First-principles data

Crystal; Symmetry; Case; Functional; Result
NaScSn; F-43m; temperature: 300, grain: 50; Boltzmann equation in PET-MAD, on a structure that the potential relaxed and DFT didn't; "share of the lattice thermal conductivity that is tunnelling between modes at 300 K by the Boltzmann equation in a learned potential 1 %; share of the heat-carrying phonons' scattering that is by four-phonon collisions at 300 K by the Boltzmann equation in a learned potential 6 %; free path beyond which half of the heat is carried at 300 K by the Boltzmann equation in a learned potential 56.3 nm; mean lattice thermal conductivity in grains of 50 nm at 300 K by the Boltzmann equation in a learned potential 3.27 W/(m K)"
NaScGeO4; Pnma; temperature: 300; Boltzmann equation in PET-MAD, on a structure that the potential relaxed and DFT didn't; "share of the lattice thermal conductivity that is tunnelling between modes at 300 K by the Boltzmann equation in a learned potential 7 %; share of the heat-carrying phonons' scattering that is by four-phonon collisions at 300 K by the Boltzmann equation in a learned potential 5 %; free path beyond which half of the heat is carried at 300 K by the Boltzmann equation in a learned potential 17.3 nm"
ZrSn2O6; P-31m; temperature: 300, grain: 20; Boltzmann equation in PET-MAD, on a structure that the potential relaxed and DFT didn't; "share of the lattice thermal conductivity that is tunnelling between modes at 300 K by the Boltzmann equation in a learned potential 2 %; share of the heat-carrying phonons' scattering that is by four-phonon collisions at 300 K by the Boltzmann equation in a learned potential 2 %; free path beyond which half of the heat is carried at 300 K by the Boltzmann equation in a learned potential 68.9 nm; mean lattice thermal conductivity in grains of 20 nm at 300 K by the Boltzmann equation in a learned potential 5.74 W/(m K)"
Li2BeSiO4; I-42m; temperature: 300; Boltzmann equation in PET-MAD, on a structure that the potential relaxed and DFT didn't; "share of the lattice thermal conductivity that is tunnelling between modes at 300 K by the Boltzmann equation in a learned potential 1 %; share of the heat-carrying phonons' scattering that is by four-phonon collisions at 300 K by the Boltzmann equation in a learned potential 3 %; free path beyond which half of the heat is carried at 300 K by the Boltzmann equation in a learned potential 50.6 nm"
La2CuSBr5; Cm; temperature: 300; Boltzmann equation in PET-MAD, on a structure that the potential relaxed and DFT didn't; "share of the lattice thermal conductivity that is tunnelling between modes at 300 K by the Boltzmann equation in a learned potential 9 %; share of the heat-carrying phonons' scattering that is by four-phonon collisions at 300 K by the Boltzmann equation in a learned potential 7 %; free path beyond which half of the heat is carried at 300 K by the Boltzmann equation in a learned potential 19.4 nm"
KAgO; I4/mmm; temperature: 300; Boltzmann equation in PET-MAD, on a structure that the potential relaxed and DFT didn't; "share of the lattice thermal conductivity that is tunnelling between modes at 300 K by the Boltzmann equation in a learned potential 6 %; share of the heat-carrying phonons' scattering that is by four-phonon collisions at 300 K by the Boltzmann equation in a learned potential 9 %; free path beyond which half of the heat is carried at 300 K by the Boltzmann equation in a learned potential 22.4 nm"
LiBiF4; I4_1/a; temperature: 300; Boltzmann equation in PET-MAD, on a structure that the potential relaxed and DFT didn't; "share of the lattice thermal conductivity that is tunnelling between modes at 300 K by the Boltzmann equation in a learned potential 25 %; share of the heat-carrying phonons' scattering that is by four-phonon collisions at 300 K by the Boltzmann equation in a learned potential 11 %; free path beyond which half of the heat is carried at 300 K by the Boltzmann equation in a learned potential 15.9 nm"
PdAu2O4; I4_1/a; temperature: 300; Boltzmann equation in PET-MAD, on a structure that the potential relaxed and DFT didn't; "share of the lattice thermal conductivity that is tunnelling between modes at 300 K by the Boltzmann equation in a learned potential 1 %; share of the heat-carrying phonons' scattering that is by four-phonon collisions at 300 K by the Boltzmann equation in a learned potential 4 %; free path beyond which half of the heat is carried at 300 K by the Boltzmann equation in a learned potential 87.4 nm"
Li2TeO4; C2/m; temperature: 300; Boltzmann equation in PET-OMAD, on a structure that the potential relaxed and DFT didn't; "share of the lattice thermal conductivity that is tunnelling between modes at 300 K by the Boltzmann equation in a learned potential 1 %; share of the heat-carrying phonons' scattering that is by four-phonon collisions at 300 K by the Boltzmann equation in a learned potential 7 %; free path beyond which half of the heat is carried at 300 K by the Boltzmann equation in a learned potential 66.3 nm"
K2Cu2ThS4; C2/m; temperature: 300; Boltzmann equation in PET-MAD, on a structure that the potential relaxed and DFT didn't; "share of the lattice thermal conductivity that is tunnelling between modes at 300 K by the Boltzmann equation in a learned potential 9 %; share of the heat-carrying phonons' scattering that is by four-phonon collisions at 300 K by the Boltzmann equation in a learned potential 16 %; free path beyond which half of the heat is carried at 300 K by the Boltzmann equation in a learned potential 15.6 nm"
SrAl2GeO6; P63/m; temperature: 300; Boltzmann equation in PET-MAD, on a structure that the potential relaxed and DFT didn't; "share of the lattice thermal conductivity that is tunnelling between modes at 300 K by the Boltzmann equation in a learned potential 3 %; share of the heat-carrying phonons' scattering that is by four-phonon collisions at 300 K by the Boltzmann equation in a learned potential 3 %; free path beyond which half of the heat is carried at 300 K by the Boltzmann equation in a learned potential 29.1 nm"
Rh2Se3; P2_1/m; temperature: 300; Boltzmann equation in PET-MAD, on a structure that the potential relaxed and DFT didn't; "share of the lattice thermal conductivity that is tunnelling between modes at 300 K by the Boltzmann equation in a learned potential 4 %; share of the heat-carrying phonons' scattering that is by four-phonon collisions at 300 K by the Boltzmann equation in a learned potential 5 %; free path beyond which half of the heat is carried at 300 K by the Boltzmann equation in a learned potential 16.9 nm"